First-principles data

With rVV10, we obtain for C2F6Br5SeTa (Cmc21, #36) a volume of 23.0 Å³ per atom.
Calculations on Ti3NbSi2 (Cmcm) with PBEsol yield a volume of 15.3 Å³ per atom.
With LAK, we obtain for post-aragonite BaCO3 a hole mass (harmonic mean over directions) of 2.208 m_e.
With PET-OMat-S (machine-learned potential), we obtain for CaNbB4 (P6/mmm, #191) a volume of 10.6 Å³ per atom.